We ran r2SCAN on r2SCAN+rVV10 geometries on a freestanding Hf0.5Zr0.5O2 membrane with (011) faces and 8 cation layers, derived from the polar oIII polymorph (Pca2_1) (c-axis polarization, alternating hafnium and zirconium planes, uptake of 4 H2O per face, negative face gaining 1 H⁺ from the positive face, both per 37 Å² cell) (remark: not checked against measurements; rough, as the bare film leaves this phase) and found that its energy change from the bare film (per cell, taking up H2O, negative if favorable) is -8.703 eV.

When a freestanding HfO2 membrane with (001) faces and 8 cation layers, derived from the polar oIII polymorph (Pca2_1) (26 Å² surface cell, each face with 2 O replaced at 2 F per O, polar along [001], faces identified by polarization as cut) is calculated with r2SCAN on r2SCAN+rVV10 geometries (remark: not checked against measurements; the film left that phase as it relaxed, and what it became depends on the search; rough, as the bare film leaves this phase), the energy change from the bare film (per O replaced by 2 F, taking up HF and giving off H2O, negative if favorable) is -2.570 eV.

We ran r2SCAN on r2SCAN+rVV10 geometries on a free-standing (001) film of 3 cation layers cut from polar orthorhombic (Pca21) ZrO2 (polar axis c, 1×2 cell, with 1 × (O²⁻ added on the positive face and O²⁻ taken off on the negative face) per 53 Å² cell) (remark: not checked against measurements; it may have no barrier to the lower form; rough, as the bare film leaves this phase; only metastable) and found that its energy change from the bare film (per pair of charges put on the faces, negative if favorable) is 3.126 eV.